According to HSE06 hybrid DFT, Ir in an interstitial position in diamond cubic silicon (minimum-energy configuration at every charge state) has a Fermi level above EV at which the stable charge state changes between 0 and -1, for a hydrostatic volume change of -1.5% of 0.597 eV, a Fermi level above EV at which the stable charge state changes between 0 and -1, for a hydrostatic volume change of +1.5% of 0.662 eV, a thermodynamic transition level 0/-1 above the valence band edge for -2% biaxial strain on (001), in the most stable defect orientation of 0.526 eV, a thermodynamic transition level 0/-1 above the valence band edge for +2% biaxial strain on (001), in the most stable defect orientation of 0.539 eV, a thermodynamic transition level (0/-1) relative to the valence band maximum, uniaxial stress along [110] giving -1% strain, energetically preferred orientation of 0.573 eV and a thermodynamic transition level (0/-1) relative to the valence band maximum, uniaxial stress along [110] giving +1% strain, energetically preferred orientation of 0.631 eV.

At the HSE06 hybrid DFT level, an O–Mg defect pair (O_i–Mg_Si) in beta-silicon nitride (minimum-energy configuration at every charge state) (remark: the supercell may bias an open shell's anisotropy; not checked against measurements) shows a Fermi level above EV at which the stable charge state changes between -1 and -2, for a hydrostatic volume change of -1.5% of 1.666 eV, a Fermi level above EV at which the stable charge state changes between -1 and -2, for a hydrostatic volume change of +1.5% of 1.715 eV, a defect level E(-1/-2) − Ev, (001) biaxial strain of -2% of 1.514 eV, a defect level E(-1/-2) − Ev, (001) biaxial strain of +2% of 1.866 eV, a thermodynamic transition level (-1/-2) relative to the valence band maximum, uniaxial stress along [100] giving -1% strain, energetically preferred orientation of 1.603 eV and a thermodynamic transition level (-1/-2) relative to the valence band maximum, uniaxial stress along [100] giving +1% strain, energetically preferred orientation of 1.657 eV.